First-principles data

monoclinic ZrO2 in P21/c, #14, Ge_Zr–Ge_Zr, charge +1, spin 1/2, about Ci symmetry, nucleus: Zr with 7 O at 2.04 to 2.29 Å, 4.81 Å from the atom with the most spin, mean of 2 alike by DD-PBE0 on HSE06 geometries (remark: the isotropic part is numerically unsure by about 3 MHz; the isotropic part lacks core polarization) => isotropic component of the ⁹¹Zr hyperfine tensor 0.61 MHz
HfZrO4 in Pc, W on Hf's site next to a vacancy of O, polar orthorhombic phase, Hf and Zr in alternate (001) planes, charge -1, spin 1/2, on the O site with 1 Hf and 2 Zr at a mean 2.11 Å, about C1 symmetry, nucleus: Zr with 6 O at 2.15 to 2.40 Å and 1 W at 2.81 Å, 2.81 Å from the atom with the most spin by r2SCAN on HSE06 geometries (remark: hardly checked against measurements for such a metal; this charge is never the stable one; the ground state is unsure; the isotropic part is numerically unsure by about 3 MHz; the isotropic part lacks core polarization; in a test radical the isotropic part was over 25% off the all-electron value) => isotropic component of the ⁹¹Zr hyperfine tensor 18.0 MHz
ZrSiO4 in I41/amd, P on Si's site, charge 0, spin 1/2, about Cs symmetry, nucleus: Zr with 8 O at 2.19 to 2.33 Å, with the most spin by PBEsol on HSE06 geometries (remark: hardly checked against measurements for such a metal; this charge is never the stable one; not a gapped ground state in this method; much of the isotropic part may be the PAW potential's error; the isotropic part is numerically unsure by about 3 MHz; the orbital term is left out, and may be large; the isotropic part lacks core polarization) => isotropic component of the ⁹¹Zr hyperfine tensor 83.2 MHz
baddeleyite-type HfO2, Zr_Hf–Zr_Hf, charge -1, spin 1/2, about C1 symmetry, nucleus: Zr with 7 O at 2.09 to 2.30 Å, part of the defect and with the most spin by HSE06 (remark: hardly checked against measurements for such a metal; much of the isotropic part may be the PAW potential's error; the isotropic part is numerically unsure by about 3 MHz; the orbital term is left out, and may be large; the isotropic part lacks core polarization) => isotropic component of the ⁹¹Zr hyperfine tensor 61.3 MHz